Calculated properties

- Ba$_{2}$IrC$_{6}$ (Fm$\bar{3}$m): DFT-HSE06 ΔH$_{f}$ 1.64 eV/atom
- SrPdIrAl$_{5}$ (Imm2): vdW-DF2 (remark: doubtful: it includes the strain energy of another functional's geometry) ΔH$_{f}$ -0.70 eV/atom
- K$_{3}$BSb$_{2}$ (C2/c): PET-MAD-S 1.6 (machine-learned potential) ΔH$_{f}$ -0.34 eV/atom
- AgAlS2 (R3m): AM05 ΔH$_{f}$ -0.74 eV/atom
- Zr$_{2}$PdSi$_{2}$ (C2/m): DFT-r2SCAN ΔH$_{f}$ -0.99 eV/atom
- MgCu$_{5}$S$_{3}$Te$_{3}$ (P3m1): DFT-PBEsol ΔH$_{f}$ -0.19 eV/atom
- C8H10FNO (P-1): DFT (LDA) (remark: doubtful: it includes the strain energy of another functional's geometry) ΔH$_{f}$ -0.41 eV/atom
- Sn$_{7}$S$_{5}$Se$_{2}$ (C2/m): DFT-r2SCAN (remark: doubtful: it includes the strain energy of another functional's geometry) ΔH$_{f}$ -0.40 eV/atom
- BiInSe$_{3}$ (R3m): RPA@r2SCAN ΔH$_{f}$ -0.52 eV/atom
- CuFeBr$_{2}$I$_{2}$ (P1): r2SCAN+rVV10 ΔH$_{f}$ -0.69 eV/atom
- V$_{3}$Al$_{2}$C$_{2}$N$_{3}$ (R3m): SevenNet-l3i5 (machine-learned potential) ΔH$_{f}$ -0.79 eV/atom
- Nb$_{4}$ZrC$_{4}$ (I4/m): revTPSS (remark: doubtful: it includes the strain energy of another functional's geometry) ΔH$_{f}$ -0.78 eV/atom
- Ge7Si2C3 (P3m1): DFT-r2SCAN ΔH$_{f}$ 0.48 eV/atom
- Hf$_{6}$CoSe$_{2}$ (P$\bar{6}$2m): r2SCAN+rVV10 ΔH$_{f}$ -0.67 eV/atom
- SrMg$_{2}$As$_{2}$O$_{8}$ (R$\bar{3}$): LAK (remark: doubtful: it includes the strain energy of another functional's geometry) ΔH$_{f}$ -2.39 eV/atom
- TiAgCoCu (Pmmm): mBEEF (remark: doubtful: it includes the strain energy of another functional's geometry) ΔH$_{f}$ 0.09 eV/atom
- MoSeTe (C2/m): vdW-DF3-opt1 ΔH$_{f}$ -0.26 eV/atom
- Nb$_{3}$WSi$_{2}$C$_{6}$ (P3m1): DFT-r2SCAN ΔH$_{f}$ 0.08 eV/atom
- Ag$_{2}$CuAsSe$_{4}$ (Aem2): DFT-r2SCAN (remark: doubtful: it includes the strain energy of another functional's geometry) ΔH$_{f}$ -0.07 eV/atom
- HfZr$_{2}$Se$_{6}$ (P$\bar{3}$1m), P$\bar{3}$1m atomic arrangement with 33% mixed pairs: SG4 (remark: doubtful: it includes the strain energy of another functional's geometry) ΔH$_{f}$ -1.33 eV/atom
- Ga$_{2}$AlN$_{2}$P (Imm2): SCAN+rVV10 ΔH$_{f}$ -0.64 eV/atom
- SrY2Cl8 (P4/mmm): MS2 (remark: doubtful: it includes the strain energy of another functional's geometry) ΔH$_{f}$ -2.45 eV/atom
- SrAu3Ge (P4/nmm): GAM (remark: doubtful: it includes the strain energy of another functional's geometry) ΔH$_{f}$ -0.27 eV/atom
- ScZr3Co8 (R3m): MACE-MPA-0 (machine-learned potential) ΔH$_{f}$ -0.32 eV/atom
- InGeTe$_{3}$ (P2$_{1}$/m): PET-OMat-S (machine-learned potential) ΔH$_{f}$ -0.12 eV/atom
- BiCl5 (P63/mmc): DFT-r2SCAN (remark: doubtful: it includes the strain energy of another functional's geometry) ΔH$_{f}$ -0.62 eV/atom
- Sc$_{3}$AlN$_{4}$ (P2/m): rev-vdW-DF2 (remark: doubtful: it includes the strain energy of another functional's geometry) ΔH$_{f}$ -1.88 eV/atom
- CdVF6 (Fm-3m), spins ferromagnetic: DFT-r2SCAN (remark: doubtful: it includes the strain energy of another functional's geometry) ΔH$_{f}$ -2.81 eV/atom
- Sr$_{5}$Ga$_{5}$Pb (P$\bar{6}$m2): PET-MAD-S 1.6 (machine-learned potential) ΔH$_{f}$ -0.59 eV/atom
- Co$_{3}$Fe (P6$_{3}$/mmc): TPSS ΔH$_{f}$ 0.05 eV/atom
- RbYIn$_{2}$Cl$_{6}$ (R3): SevenNet-l3i5 (machine-learned potential) ΔH$_{f}$ -1.70 eV/atom
- Sn2Re2Se5Te3 (P3m1): DFT-HSE06 (remark: doubtful: it includes the strain energy of another functional's geometry) ΔH$_{f}$ 0.04 eV/atom